* Ge₃P₂Pd (P1, no. 1): r2SCAN+D3(BJ)-ATM DOS within ~0.4 eV of EF 0.134 states/eV per atom
* Ir-Ag-Rh compound Ir₈Ag₅Rh (Amm2, no. 38): BEEF-vdW DOS within ~0.4 eV of EF 0.923 states/eV per atom
* lithium osmium chloride Li₂OsCl₆ (R3̄, no. 148), substitutional nickel impurity at the lithium site (NiLi), site fraction 1/8: rVV10 DOS within ~0.4 eV of EF 0.451 states/eV per atom, spin polarisation of the electronic states near the Fermi level -79.10 %, net magnetic moment of the simulation cell (spin only) 9 μ_B, largest on-site spin moment 1.446 μ_B
* ZrTa2C3 (C2/c), neutral Ta vacancy (site 1 of 2), 36-atom cell: r2SCAN DOS within ~0.4 eV of EF 0.233 states/eV per atom